Simulation summary

BeMn(BO₃)₂ (space group No. 148) by r²SCAN+U => ΔEf -2.32 eV per atom
thallium molybdate (space group No. 5) by r²SCAN+U => ΔEf -1.59 eV per atom